the N_O defect in melt-quenched amorphous InGaZnO4 (quench rate: 3 K/ps) (at an O site originally bonded to Zn at 1.99 Å, In at 2.03 Å, In at 2.05 Å) was studied in hybrid DFT (HSE06) (remark: a learned potential made the glass; not checked against measurements, and a related check on crystals missed; a single hole may be bound too weakly; one site in one model), where its transition level below conduction band (+1/0) equals 1.12 eV, its transition level below conduction band (0/-1) equals 0.84 eV, its transition level above valence band (+1/0) equals 1.61 eV and its transition level above valence band (0/-1) equals 1.89 eV.